DFT results

crystal  space group  case  method  mean binding energy of the H that fills it [eV]
orthorhombic Al$_{2}$PdSr  #63  element: H  DFT (r2SCAN)  0.53
cubic HgNi$_{4}$Np  #216  element: H  DFT (r2SCAN)  -0.01
orthorhombic Al$_{2}$NiCa  #63  element: H  DFT (r2SCAN)  0.34
NpNi4Zn  F-43m  element: H  DFT (r2SCAN)  0.04